Simulation summary

Within r2SCAN meta-GGA, Sr3As2 [Cmcm] (no spin) is found to have a volume of 34 Å³ per atom.
Within r2SCAN meta-GGA, W2Fe3Co [R-3m] is found to have an energy of formation of 0.1 eV per atom.